DFT results

CeSiI [P-3m1] | r²SCAN+rVV10 | mean net atomic charge of Ce from Bader analysis: 1.47 e | mean net atomic charge of Si from Bader analysis: -0.83 e | mean net atomic charge of I from Bader analysis: -0.65 e
Ba<sub>3</sub>Hf<sub>2</sub>S<sub>7</sub> [I4/mmm, No. 139] | r²SCAN+rVV10 | 11 component of the elastic stiffness tensor in Voigt notation: 147 GPa | 12 component of the elastic stiffness tensor in Voigt notation: 31.0 GPa | 13 component of the elastic stiffness tensor in Voigt notation: 35.2 GPa | 33 component of the elastic stiffness tensor in Voigt notation: 129 GPa | 44 component of the elastic stiffness tensor in Voigt notation: 26.6 GPa | 66 component of the elastic stiffness tensor in Voigt notation: 33.9 GPa